Formula; Space group; System; Theory; Nearest Cl–Fe separation [Å]; d(Cl–nearest ideal Fe site) [Å]
cubic Fe; Im-3m; interstitial Cl atom (Cl_i), ferromagnetic phase, Cl at its ground-state site, 6 Fe in its first shell; RPBE; 2.00; 1.43